- monoclinic Mg₂CdZnO₄ (Cm), biaxial ε∥ = +1%, (001) plane: HSE computed direct gap Eg,dir 2.943 eV